NiAs-type BaO [P63/mmc] (-1% biaxial strain in the (10-10) plane) was studied in HLE16, where its hole mass (harmonic mean over directions) equals 1.165 m_e.
Y2Ag2Ga3 [C2/m] was studied in LDA (remark: doubtful: it includes the strain energy of another functional's geometry), where its formation energy equals -0.50 eV per atom.